Computed values

1. ordered Si0.5Sn0.5 (I-4m2), P = 4 GPa: LDA mean density of states in a window of roughly ±0.2 eV centred on EF 0.397 states/eV per atom, mean Fermi speed 12.51 10⁵ m/s
2. cesium titanium trichloride (CsTiCl3) (P63/mmc), biaxial ε∥ = -1%, (0001) plane: PET-OMat-S (machine-learned potential) energy difference ΔE with respect to the unstrained lattice 0.408 meV per atom, mean in-plane stress (negative in compression) -0.228 GPa